Simulation summary

With SevenNet-0 (machine-learned potential), we obtain for Co4GeSi3 (R3, No. 146) (+0.75% biaxial strain in the (0001) plane) a ΔE vs. the undeformed cell of 1.214 meV atom⁻¹ and an average in-plane normal stress (+ tensile, − compressive) of 2.294 GPa.
With PET-OMat-S (machine-learned potential), we obtain for LaHg2 (P6/mmm) (-3% biaxial strain in the (0001) plane) a ΔE vs. the undeformed cell of 13.34 meV atom⁻¹ and an average in-plane normal stress (+ tensile, − compressive) of -2.612 GPa.
With PET-OMAD-S (machine-learned potential), we obtain for Ga2AlPAs2 (I-4m2) (-1.2% biaxial strain in the (100) plane) a ΔE vs. the undeformed cell of 2.896 meV atom⁻¹ and an average in-plane normal stress (+ tensile, − compressive) of -1.778 GPa.
Calculations on Li5Sb (R32, No. 155) (+1.6% biaxial strain in the (0001) plane, other dimensions held) with PET-MAD-S 1.6 (machine-learned potential) yield a ΔE vs. the undeformed cell of 1.486 meV atom⁻¹ and an average in-plane normal stress (+ tensile, − compressive) of 0.789 GPa.
With PET-OMAD-S+D3(BJ) (machine-learned potential), we obtain for H (Cmmm, No. 65) (+1.5% shear strain between [010] and [100]) (remark: doubtful: it relaxed to a cell whose proportions differ from the given one's by over 8%) a ΔE vs. the undeformed cell of 0.001 meV atom⁻¹ and a shear stress of 0.011 GPa.
Calculations on CaPd2As2 (I4/mmm, No. 139) (+1% biaxial strain in the (001) plane) with SevenNet-l3i5 (machine-learned potential) yield a ΔE vs. the undeformed cell of 0.791 meV atom⁻¹ and an average in-plane normal stress (+ tensile, − compressive) of 0.655 GPa.
With rev-vdW-DF2, we obtain for WMo3S6Te2 (Imm2, No. 44) (-1.5% biaxial strain in the (010) plane) a ΔE vs. the undeformed cell of 7.002 meV atom⁻¹ and an average in-plane normal stress (+ tensile, − compressive) of -3.642 GPa.
Calculations on Cs2SnBrClI4 (I4mm) (+3% biaxial strain in the (001) plane) with LDA yield a ΔE vs. the undeformed cell of 5.626 meV atom⁻¹ and an average in-plane normal stress (+ tensile, − compressive) of 0.749 GPa.